HgZn<sub>2</sub>S<sub>3</sub> [C2] | TASK | computed E<sub>g</sub> (direct) 2.699 eV
cubic perovskite CsHgF<sub>3</sub>, -1.2% isotropic strain within the (111) plane | HSE06@PBE | computed E<sub>g</sub> (direct) 4.987 eV